crystal & space group & functional & result \\
\hline
Mo2Se3S & P3m1 & r²SCAN+rVV10 & axial strain ε_a (%) at a volume strain of 1% 0.13; percentage lattice strain Δc/c at 1% volume dilatation 0.75 \\
rhombohedral YO (yttrium monoxide) & R-3m & DFT (r2SCAN) & axial strain ε_a (%) at a volume strain of 1% 0.41; percentage lattice strain Δc/c at 1% volume dilatation 0.18 \\
tetragonal Li2VF6 (lithium vanadium fluoride) & P42/mnm & r²SCAN+U & axial strain ε_a (%) at a volume strain of 1% 0.32; percentage lattice strain Δc/c at 1% volume dilatation 0.35 \\
In3Te4 & R-3m & r²SCAN+rVV10 & axial strain ε_a (%) at a volume strain of 1% 0.16; percentage lattice strain Δc/c at 1% volume dilatation 0.67 \\
rhombohedral As2 Ba1 Ni2 O8 & R-3 & r²SCAN+U & axial strain ε_a (%) at a volume strain of 1% 0.09; percentage lattice strain Δc/c at 1% volume dilatation 0.82 \\
tetragonal LaGaO3 (lanthanum gallate) & I4/mcm & DFT (r2SCAN) & axial strain ε_a (%) at a volume strain of 1% 0.37; percentage lattice strain Δc/c at 1% volume dilatation 0.26 \\
monoclinic Ba2SrIrO6 (barium strontium iridium oxide) & C2/m & DFT (r2SCAN) & axial strain ε_a (%) at a volume strain of 1% 0.32; percentage b-axis strain at 1% volumetric strain 0.35; percentage lattice strain Δc/c at 1% volume dilatation 0.29 \\
ZnIn2Se2S2 & C2 & r²SCAN+rVV10 & axial strain ε_a (%) at a volume strain of 1% 0.26; percentage b-axis strain at 1% volumetric strain 0.36; percentage lattice strain Δc/c at 1% volume dilatation 0.34 \\
Ba3Al2P4 & Pnma & r²SCAN+rVV10 & axial strain ε_a (%) at a volume strain of 1% 0.35; percentage b-axis strain at 1% volumetric strain 0.37; percentage lattice strain Δc/c at 1% volume dilatation 0.28 \\
hexagonal Sc6NiTe2 (scandium nickel telluride) & P-62m & DFT (r2SCAN) & axial strain ε_a (%) at a volume strain of 1% 0.31; percentage lattice strain Δc/c at 1% volume dilatation 0.38 \\
CrVO4-type iron phosphate & - & r²SCAN+U & axial strain ε_a (%) at a volume strain of 1% 0.10; percentage b-axis strain at 1% volumetric strain 0.40; percentage lattice strain Δc/c at 1% volume dilatation 0.49 \\
AgVP2S6 & P2/c & r²SCAN+rVV10 & axial strain ε_a (%) at a volume strain of 1% 0.69; percentage b-axis strain at 1% volumetric strain 0.10; percentage lattice strain Δc/c at 1% volume dilatation 0.18 \\
monoclinic MnCl2·2H2O & C2/m & r²SCAN+U+rVV10 & axial strain ε_a (%) at a volume strain of 1% 0.51; percentage b-axis strain at 1% volumetric strain 0.30; percentage lattice strain Δc/c at 1% volume dilatation 0.27 \\
tetragonal ordered Mg0.5Cd0.5Te & I-42d & r²SCAN+rVV10 & axial strain ε_a (%) at a volume strain of 1% 0.34; percentage lattice strain Δc/c at 1% volume dilatation 0.32 \\
BaLaAlO4 & P212121 & DFT (r2SCAN) & axial strain ε_a (%) at a volume strain of 1% 0.34; percentage b-axis strain at 1% volumetric strain 0.36; percentage lattice strain Δc/c at 1% volume dilatation 0.30 \\
TbAl & Pbcm & DFT (r2SCAN) & axial strain ε_a (%) at a volume strain of 1% 0.34; percentage b-axis strain at 1% volumetric strain 0.30; percentage lattice strain Δc/c at 1% volume dilatation 0.36 \\